With MS1, we obtain for LaSiO [R-3m] an E_onset (α = 10 μm⁻¹) of 1.970 eV, an optical reflectivity at a wavelength of 589 nm of 34.58 %, a 589 nm refractive index of 3.684, an imaginary refractive index (589 nm) of 0.766, a 193 nm refractive index of 1.926 and an imaginary refractive index (193 nm) of 1.744.

Calculations on Ta2VO6 [P42/mnm] (+2% biaxial strain in the (001) plane) with r2SCAN (remark: not the ground state) yield an E_onset (α = 10 μm⁻¹) of 1.297 eV, an optical reflectivity at a wavelength of 589 nm of 16.62 %, a 589 nm refractive index of 1.928, an imaginary refractive index (589 nm) of 0.823, a 193 nm refractive index of 2.175 and an imaginary refractive index (193 nm) of 1.236.

With r2SCAN, we obtain for ordered AlAs₀.₇₅Sb₀.₂₅ [I-42m] an E_onset (α = 10 μm⁻¹) of 2.860 eV, an optical reflectivity at a wavelength of 589 nm of 29.69 %, a 589 nm refractive index of 3.394, an imaginary refractive index (589 nm) of 0.033, a 193 nm refractive index of 1.241 and an imaginary refractive index (193 nm) of 2.649.

With r2SCAN, we obtain for TiMg₆Se₈ [Fm-3m] an E_onset (α = 10 μm⁻¹) of 1.411 eV, an optical reflectivity at a wavelength of 589 nm of 21.73 %, a 589 nm refractive index of 2.727, an imaginary refractive index (589 nm) of 0.217, a 193 nm refractive index of 2.448 and an imaginary refractive index (193 nm) of 2.171.

With DSH, we obtain for SiO2 [P6322] (-0.8% uniaxial strain along [11-20]) an E_onset (α = 10 μm⁻¹) of 12.64 eV, an optical reflectivity at a wavelength of 589 nm of 2.264 %, a 589 nm refractive index of 1.354, an imaginary refractive index (589 nm) of 0.000, a 193 nm refractive index of 1.392 and an imaginary refractive index (193 nm) of 0.000. In experiments on unstrained SiO2 (quartz), the refractive index is 1.544 (at 589 nm, uniaxial crystal).

With HSEsol, we obtain for AlTlPo₂ [I4/mcm] ((001) plane strained biaxially by +1.5%) an E_onset (α = 10 μm⁻¹) of 1.834 eV, an optical reflectivity at a wavelength of 589 nm of 37.94 %, a 589 nm refractive index of 4.054, an imaginary refractive index (589 nm) of 0.764, a 193 nm refractive index of 1.301 and an imaginary refractive index (193 nm) of 2.316.

With HSE06, we obtain for NbCuO₃ [R-3] an E_onset (α = 10 μm⁻¹) of 2.452 eV, an optical reflectivity at a wavelength of 589 nm of 28.67 %, a 589 nm refractive index of 3.305, an imaginary refractive index (589 nm) of 0.001, a 193 nm refractive index of 2.822 and an imaginary refractive index (193 nm) of 0.854.

With r2SCAN, we obtain for Be₃Pb₃S₂Se₄ [Cm] (uniaxial strain ∥ [010]: -1.5%) an E_onset (α = 10 μm⁻¹) of 2.435 eV, an optical reflectivity at a wavelength of 589 nm of 28.84 %, a 589 nm refractive index of 3.264, an imaginary refractive index (589 nm) of 0.405, a 193 nm refractive index of 1.820 and an imaginary refractive index (193 nm) of 1.935.

With r2SCAN, we obtain for zinc telluride [P4₂/mnm] (strained +4.5% in shear between [110] and [001]) an E_onset (α = 10 μm⁻¹) of 2.909 eV, an optical reflectivity at a wavelength of 589 nm of 27.47 %, a 589 nm refractive index of 3.197, an imaginary refractive index (589 nm) of 0.134, a 193 nm refractive index of 1.605 and an imaginary refractive index (193 nm) of 2.478. In the lab, unstrained ZnTe (cubic, F-43m) shows a refractive index of 2.99 (at 633 nm).

With HSE06+D3, we obtain for carbon tetrabromide [I-42m] an E_onset (α = 10 μm⁻¹) of 5.439 eV, an optical reflectivity at a wavelength of 589 nm of 7.619 %, a 589 nm refractive index of 1.762, an imaginary refractive index (589 nm) of 0.000, a 193 nm refractive index of 2.362 and an imaginary refractive index (193 nm) of 0.339. As measured, CBr4 (monoclinic, C2/c) has a refractive index of 1.71 (at 589 nm, least principal value).

With HSE06, we obtain for Sr2GeO4 [I4/mmm] an E_onset (α = 10 μm⁻¹) of 5.552 eV, an optical reflectivity at a wavelength of 589 nm of 9.533 %, a 589 nm refractive index of 1.893, an imaginary refractive index (589 nm) of 0.000, a 193 nm refractive index of 2.195 and an imaginary refractive index (193 nm) of 0.225.

With PBEsol, we obtain for ordered Ba₀.₅Sr₀.₅O₂ [C2/m] (8 GPa) an E_onset (α = 10 μm⁻¹) of 6.091 eV, an optical reflectivity at a wavelength of 589 nm of 11.35 %, a 589 nm refractive index of 2.016, an imaginary refractive index (589 nm) of 0.000, a 193 nm refractive index of 2.713 and an imaginary refractive index (193 nm) of 0.379.

With rMS-RPBEl, we obtain for Ga₂ZnS₂TeSe [P1] an E_onset (α = 10 μm⁻¹) of 2.677 eV, an optical reflectivity at a wavelength of 589 nm of 26.14 %, a 589 nm refractive index of 3.087, an imaginary refractive index (589 nm) of 0.116, a 193 nm refractive index of 2.066 and an imaginary refractive index (193 nm) of 2.161.

Calculations on Zn₃Hg₂PbSe₆ [Pmm2] with HSE06 yield an E_onset (α = 10 μm⁻¹) of 2.323 eV, an optical reflectivity at a wavelength of 589 nm of 26.02 %, a 589 nm refractive index of 3.045, an imaginary refractive index (589 nm) of 0.316, a 193 nm refractive index of 2.258 and an imaginary refractive index (193 nm) of 1.669.

Calculations on GaAlTe3 [Cmc21] with rev-vdW-DF2 yield an E_onset (α = 10 μm⁻¹) of 1.702 eV, an optical reflectivity at a wavelength of 589 nm of 42.14 %, a 589 nm refractive index of 4.418, an imaginary refractive index (589 nm) of 1.091, a 193 nm refractive index of 1.077 and an imaginary refractive index (193 nm) of 2.421.

With HSE06, we obtain for ordered GeTe₀.₅S₁.₅ [C2] an E_onset (α = 10 μm⁻¹) of 3.200 eV, an optical reflectivity at a wavelength of 589 nm of 19.71 %, a 589 nm refractive index of 2.597, an imaginary refractive index (589 nm) of 0.000, a 193 nm refractive index of 2.046 and an imaginary refractive index (193 nm) of 1.779.

Calculations on double perovskite strontium aluminum tantalate (uniaxial strain ∥ [110]: +1%) with HSE06 yield an E_onset (α = 10 μm⁻¹) of 5.493 eV, an optical reflectivity at a wavelength of 589 nm of 11.62 %, a 589 nm refractive index of 2.034, an imaginary refractive index (589 nm) of 0.000, a 193 nm refractive index of 2.283 and an imaginary refractive index (193 nm) of 1.659.

Calculations on cinnabar cadmium telluride [P3₁21] with HSE06 (remark: doubtful) yield an E_onset (α = 10 μm⁻¹) of 2.737 eV, an optical reflectivity at a wavelength of 589 nm of 32.72 %, a 589 nm refractive index of 3.651, an imaginary refractive index (589 nm) of 0.273, a 193 nm refractive index of 1.413 and an imaginary refractive index (193 nm) of 2.393. When CdTe (F-43m) is measured, the refractive index is 2.6 (approximate).

With PBEsol, we obtain for SrPbHf2O6 [Imm2] (-1.5% biaxial strain in the (100) plane) an E_onset (α = 10 μm⁻¹) of 3.881 eV, an optical reflectivity at a wavelength of 589 nm of 17.94 %, a 589 nm refractive index of 2.470, an imaginary refractive index (589 nm) of 0.000, a 193 nm refractive index of 2.408 and an imaginary refractive index (193 nm) of 1.861.

Calculations on orthorhombic perovskite yttrium scandate (ε = -3% along [001], all other strain components zero) with HSE12s yield an E_onset (α = 10 μm⁻¹) of 7.132 eV, an optical reflectivity at a wavelength of 589 nm of 10.82 %, a 589 nm refractive index of 1.981, an imaginary refractive index (589 nm) of 0.000, a 193 nm refractive index of 2.421 and an imaginary refractive index (193 nm) of 0.000.

Calculations on Y6WO12 [R-3] (at 4 GPa) with HSE06 yield an E_onset (α = 10 μm⁻¹) of 5.048 eV, an optical reflectivity at a wavelength of 589 nm of 11.81 %, a 589 nm refractive index of 2.047, an imaginary refractive index (589 nm) of 0.000, a 193 nm refractive index of 2.042 and an imaginary refractive index (193 nm) of 0.523.

With HSE06, we obtain for HgMgGe₂P₄ [I-4] (uniaxial strain ∥ [001]: +2.4%) an E_onset (α = 10 μm⁻¹) of 2.634 eV, an optical reflectivity at a wavelength of 589 nm of 31.92 %, a 589 nm refractive index of 3.586, an imaginary refractive index (589 nm) of 0.197, a 193 nm refractive index of 1.950 and an imaginary refractive index (193 nm) of 2.531.

With MN15-L, we obtain for TiHf₂S₅Se [P3m1] an E_onset (α = 10 μm⁻¹) of 1.945 eV, an optical reflectivity at a wavelength of 589 nm of 37.17 %, a 589 nm refractive index of 3.945, an imaginary refractive index (589 nm) of 0.814, a 193 nm refractive index of 2.236 and an imaginary refractive index (193 nm) of 1.443.

With r2SCAN, we obtain for BiScNa₂Se₂S₂ [P2/m] ((001) plane strained biaxially by +1.5%) an E_onset (α = 10 μm⁻¹) of 2.632 eV, an optical reflectivity at a wavelength of 589 nm of 27.79 %, a 589 nm refractive index of 3.230, an imaginary refractive index (589 nm) of 0.001, a 193 nm refractive index of 0.803 and an imaginary refractive index (193 nm) of 1.500.

Calculations on hexagonal lithium peroxide [P6₃/mmc] (uniaxial strain ∥ [1-100]: -0.75%) with HSE06 yield an E_onset (α = 10 μm⁻¹) of 7.011 eV, an optical reflectivity at a wavelength of 589 nm of 5.569 %, a 589 nm refractive index of 1.618, an imaginary refractive index (589 nm) of 0.000, a 193 nm refractive index of 1.783 and an imaginary refractive index (193 nm) of 0.103.

With CAM-B3LYP, we obtain for Cd₂Hg₂S₃Se [Pmm2] an E_onset (α = 10 μm⁻¹) of 3.925 eV, an optical reflectivity at a wavelength of 589 nm of 14.98 %, a 589 nm refractive index of 2.263, an imaginary refractive index (589 nm) of 0.000, a 193 nm refractive index of 2.267 and an imaginary refractive index (193 nm) of 1.188.

With r2SCAN, we obtain for Al2O3 [Pna21] an E_onset (α = 10 μm⁻¹) of 7.467 eV, an optical reflectivity at a wavelength of 589 nm of 6.958 %, a 589 nm refractive index of 1.717, an imaginary refractive index (589 nm) of 0.000, a 193 nm refractive index of 1.924 and an imaginary refractive index (193 nm) of 0.066. When Al2O3 (phase not stated) is measured, the refractive index is 1.77 (at 589 nm).

Calculations on tricalcium tungstate [P2₁/c] (uniaxial strain ∥ [100]: +2.4%) with PBEsol yield an E_onset (α = 10 μm⁻¹) of 3.593 eV, an optical reflectivity at a wavelength of 589 nm of 16.46 %, a 589 nm refractive index of 2.365, an imaginary refractive index (589 nm) of 0.000, a 193 nm refractive index of 1.977 and an imaginary refractive index (193 nm) of 0.313.

With DD-RSH-CAM, we obtain for B₆NP₅ [Pmm2] ((001) plane strained biaxially by +3%) an E_onset (α = 10 μm⁻¹) of 4.086 eV, an optical reflectivity at a wavelength of 589 nm of 25.13 %, a 589 nm refractive index of 3.010, an imaginary refractive index (589 nm) of 0.029, a 193 nm refractive index of 4.547 and an imaginary refractive index (193 nm) of 2.207.

With AK13, we obtain for ZnInI₃ [C2/m] an E_onset (α = 10 μm⁻¹) of 4.054 eV, an optical reflectivity at a wavelength of 589 nm of 13.52 %, a 589 nm refractive index of 2.163, an imaginary refractive index (589 nm) of 0.000, a 193 nm refractive index of 1.211 and an imaginary refractive index (193 nm) of 1.361.

Calculations on ZnBaGeS₄ [P2₁/m] with PBEsol yield an E_onset (α = 10 μm⁻¹) of 3.006 eV, an optical reflectivity at a wavelength of 589 nm of 22.16 %, a 589 nm refractive index of 2.779, an imaginary refractive index (589 nm) of 0.019, a 193 nm refractive index of 2.243 and an imaginary refractive index (193 nm) of 2.050.

Calculations on SnMg₂SiAs₄ [I-4] ((100) plane strained biaxially by +1%) with HSE06 yield an E_onset (α = 10 μm⁻¹) of 2.594 eV, an optical reflectivity at a wavelength of 589 nm of 30.31 %, a 589 nm refractive index of 3.442, an imaginary refractive index (589 nm) of 0.162, a 193 nm refractive index of 1.784 and an imaginary refractive index (193 nm) of 2.369.